DFT results

When ScCa2BiO6 (R3) is calculated with LDA, the calculated lowest direct band-gap energy E_dir is 2.213 eV. When intermetallic SrCaGa (P4/nmm, tetragonal) is calculated with PET-MAD-S 1.6 (machine-learned potential), the lowest zone-center optical phonon frequency (negative if imaginary) is 71.39 cm-1.